Simulation summary

1. MnCo2RhP2 (Pmn21): PBE net moment 0.65 μB per atom
2. GdScIr4 (F-43m, No. 216): PBEsol, Reuss's bound at 300 K Reuss bulk modulus at 300 K by PBEsol 218 GPa